Yb3Cu4Ge4 in Immm, orthorhombic was studied in r2SCAN, where its mean Bader charge on ytterbium atoms equals 1.44 e, its mean Bader charge on copper atoms equals -0.22 e and its mean Bader charge on germanium atoms equals -0.86 e.
Within r2SCAN, FeGaCm3S7 in P63 is found to have a formation enthalpy of -1.69 eV atom⁻¹.